Calculated properties

Calculations on cubic ZrCu$_{3}$ in Fm$\bar{3}$m with r²SCAN yield a reflectance (λ = 450 nm) of 49 %, a reflectance (λ = 550 nm) of 34 %, a reflectance (λ = 633 nm) of 49 % and a reflectance (λ = 650 nm) of 50 %.
Calculations on CoRh2Ir in I-4m2 with r²SCAN yield an ω$_{p}$ of 5.97 eV, a root-mean-square Fermi velocity of 4.96 ×10⁵ m/s, a resistivity–mean free path product (ρλ) of 7.42 ×10⁻¹⁶ Ω m², a minimum plasma frequency of 5.69 eV, a plasma frequency along the direction where it is highest of 6.11 eV and a product of resistivity and electron mean free path along the most favourable axis of 7.41 ×10⁻¹⁶ Ω m².
With r²SCAN, we obtain for cubic Sc$_{4}$PdAl in F$\bar{4}$3m a magnitude of C$_{Q}$(Al) of 5.32 MHz and a highest NQR transition frequency for Al of 1.60 MHz.
Calculations on monoclinic Cr$_{3}$RhP$_{4}$ in Pm with r²SCAN yield a modulus of rigidity of 87.8 GPa, a Young's modulus (Y) of 208 GPa, a Poisson's ratio σ of 0.19, a mass density of 5.79 g/cc, an inverse volume compressibility of 109 GPa and an A$_{U}$ of 0.41.
With r²SCAN, we obtain for α-potassium tetrahydroaluminate a m$_{e}$* (DOS) of 0.79 m_0, an effective density of states in the conduction band at 300 K of 1.7e+19 per cm³, an energy separation to the next conduction band of 0.20 eV, a m$_{h}$* of 2.1 m_0, a hole DOS effective mass of 5.2 m_0 and a N$_{V}$ (300 K) of 3e+20 per cm³.
Calculations on rhombohedral AlCrO$_{3}$ in R$\bar{3}$ with r2SCAN+U yield a single-crystal elastic constant C11 of 427 GPa, a single-crystal elastic constant C12 of 151 GPa, a single-crystal elastic constant C13 of 154 GPa, a single-crystal elastic constant C33 of 428 GPa, a single-crystal elastic constant C44 of 154 GPa and a single-crystal elastic constant C14 of -1.7 GPa.
Calculations on monoclinic Sc$_{5}$SiS$_{5}$ in C2/m with r²SCAN yield an imaginary part of the interband dielectric function at 3 eV of 7.0 and an imaginary part of the interband dielectric function at 5 eV of 6.6.
Calculations on Ti8Bi2Te in C2/m with r²SCAN yield a Weiss constant θ of -40 K.
Calculations on tetragonal CaPt$_{2}$Al$_{9}$ in I4$_{1}$/amd with r²SCAN yield a calcium 3d density of states at the Fermi energy per eV per calcium atom of 0.27, a platinum 5d density of states at the Fermi energy per eV per platinum atom of 0.15 and an aluminum 3p density of states at the Fermi energy per eV per aluminum atom of 0.20.
Calculations on monoclinic Y$_{6}$Rh$_{2}$C in P2$_{1}$/c with r²SCAN yield a V$_{zz}$(Rh) of 10.0 ×10²¹ V/m², an asymmetry parameter of the electric field gradient at Rh of 0.39, a V$_{zz}$(C) of 0.40 ×10²¹ V/m² and an asymmetry parameter of the electric field gradient at C of 0.92.
With r²SCAN, we obtain for monoclinic La$_{6}$PdAu$_{2}$C in P2$_{1}$/c a nearest-neighbour bond length d(La–C) of 2.61 angstrom, a nearest-neighbour bond length d(La–Pd) of 2.94 angstrom and a nearest-neighbour bond length d(La–Au) of 3.10 angstrom.
Calculations on La6As3Se2S in C2/m with r2SCAN+rVV10 yield a per-atom electron population of the occupied La(5d) states of 2.0, a per-atom electron population of the occupied La(4f) states of 0.2, a lanthanum 4f band centre (filled states only, Fermi level at zero) of -2.36 eV, a per-atom electron population of the occupied As(4s) states of 1.5, an arsenic 4s band centre (filled states only, Fermi level at zero) of -10.56 eV and a per-atom electron population of the occupied As(4p) states of 3.7.
Calculations on monoclinic NpHfS$_{4}$ in C2/m with HSE yield a calculated energy band gap of 2.33 eV.
With r²SCAN, we obtain for HfZr2Pt9 in P4/mmm (remark: metallic, and in good metals electrons carry most of the heat) a B/G ratio of 2.15, a longitudinal sound velocity of 4.68 km s⁻¹, a transverse sound velocity of 2.51 km s⁻¹, a mean acoustic wave velocity of 2.80 km s⁻¹, a Debye temperature θ$_{D}$ of 330 K and a minimal lattice thermal conductivity (k$_{min}$) of 0.84 W/(m K).
Calculations on tetragonal Hf$_{5}$Mn$_{4}$Rh in P4/mmm with r²SCAN yield a single-crystal elastic constant C11 of 250 GPa, a single-crystal elastic constant C12 of 84.1 GPa, a single-crystal elastic constant C13 of 81.2 GPa, a single-crystal elastic constant C33 of 195 GPa, a single-crystal elastic constant C44 of 65.4 GPa and a single-crystal elastic constant C66 of 71.7 GPa.
Calculations on tetragonal Ba$_{2}$YPt$_{4}$Sn$_{3}$ in P$\bar{4}$m2 with r²SCAN yield a barium 5d density of states at the Fermi energy per eV per barium atom of 0.49, an yttrium 4d density of states at the Fermi energy per eV per yttrium atom of 0.52, a platinum 5d density of states at the Fermi energy per eV per platinum atom of 0.23, a tin 5s density of states at the Fermi energy per eV per tin atom of 0.041 and a tin 5p density of states at the Fermi energy per eV per tin atom of 0.53.